compound	system	theory	remark	lowest defect formation energy over all sites, charge state 0 [eV]
O-site vacancy in an amorphous InGaZnO<sub>4</sub> model cooled at 3 K/ps	168-atom sample no. 8, Fermi level at the conduction band minimum, against ½O2	DFT-HSE06	a learned potential made the glass; not checked against measurements	2.59